Simulation summary

At the DFT-r2SCAN level, edgarbaileyite (Hg₆Si₂O₇) shows an rms atomic displacement of mercury per Cartesian direction at 298 K of 0.126 Å, an rms atomic displacement of silicon per Cartesian direction at 298 K of 0.094 Å and an rms atomic displacement of oxygen per Cartesian direction at 298 K of 0.126 Å.